Computed values

CrBaS2 (#129), up-down-up-down spin configuration by LDA -> computed band-gap energy 0.00 eV
AgSe (#87) by LDA -> computed band-gap energy 0.00 eV